compound, case, functional, remark, activation barrier for a jump into an adjacent vacant Hf site [eV]
Al atom occupying an Hf site in amorphous Hf41Si11N48, averaged over sites, r2SCAN, not checked against measurements; a learned potential made the glass; some hops end in hardly any well; sites were chosen for an easy hop of the host's atom, 0.63